We ran rev-vdW-DF2 on vanadium(III) oxychloride (P2/c, no. 13) and found that its mean distance from the V site to its 2 nearest neighbours is 1.934 Å.
When W3VS4Te4 (Pm, no. 6) is calculated with r2SCAN+D3(BJ), the mean distance from the V site to its 2 nearest neighbours is 2.294 Å.